| Formula | Space group | Theory | Theoretical bandgap energy [eV] |
|---|---|---|---|
| CrRu | Pm-3m | BLYP | 0.00 |